| Crystal | Space group | Functional | Remark | Formation energy [eV per atom] |
|---|---|---|---|---|
| CaRbCsH4 | I4mm | PBEsol+D3(BJ) | - | -0.43 |
| Cu3ZnMg2 | R-3m | GGA-PBEsol | - | -0.17 |
| Li4OI2 | I4/mmm | RPA@r2SCAN | - | -1.73 |
| SnPb4Ge5 | R3m | GGA-PBEsol | - | 0.24 |
| InSnRbBr2Cl4 | C2 | GGA-PBEsol | - | -1.28 |
| Au2In3Sb | R3m | mBEEF | doubtful: it includes the strain energy of another functional's geometry | -0.30 |
| SnCu4Co | F-43m | PET-OMat-S (machine-learned potential) | not the ground state | 0.18 |
| WTi5Sb2 | P-4m2 | PET-OMat-S (machine-learned potential) | - | -0.32 |
| YSc2Ni3 | P4/mmm | r2SCAN+rVV10 | - | -0.42 |
| Al2Ni2Co4Nb3Ti | Cm | vdW-DF-cx | doubtful: it includes the strain energy of another functional's geometry | -0.30 |
| AuScMg2 | F-43m | rev-vdW-DF2 | - | -0.42 |
| SrCaSn2O6 | Imm2 | GGA-PBEsol | - | -2.34 |
| BaSrSb2As2 | Pm | MACE-MPA-0 (machine-learned potential) | - | -0.75 |
| PtMgSi | F-43m | r²SCAN | - | -0.64 |
| MAX-phase GaZr2C | - | HSE | doubtful: it includes the strain energy of another functional's geometry | -0.88 |
| HgZnAu4Cd2Ba2 | C222 | r2SCAN+SOC | - | -0.55 |